We ran DFT (PBEsol) on Pb_{Bi} in BiTi2 in I4/mmm, tetragonal (1/10 substitution) and found that its density of states within about 0.4 eV of the Fermi level is 1.264 states/eV per atom.
We ran r2SCAN meta-GGA on neutral Ta_{W} (6-fold site) in MoW2TaAs6 in Cm, monoclinic (calculated in a cell of 30 atoms) and found that its density of states within about 0.4 eV of the Fermi level is 0.395 states/eV per atom.